1. Hf3C (No. 182): SevenNet-l3i5 (machine-learned potential) VRH shear modulus G 39.15 GPa, Hill Young's modulus EH 104.7 GPa, elastic constant C11 153.2 GPa, elastic constant C12 78.76 GPa, elastic constant C13 86.09 GPa, elastic constant C33 157.2 GPa
2. Sr7Ca3 (No. 12): rVV10 DOS near EF (about ±0.4 eV) 1.354 states/eV per atom